Simulation summary

Formula  Case  Theory  Remark  ε(-1/-2) − E_VBM, a-Si3N4 [eV]
N vacancy near the interface of SiO2 on Si3N4 (model 2)  2.2 Å into the amorphous Si3N4 from interface 2, at a site bonded to 3 Si  DFT (r2SCAN)  one site in one model; one charge is only metastable; the glass itself may hold the carrier; the same calculation in HSE06 missed its lab check  3.77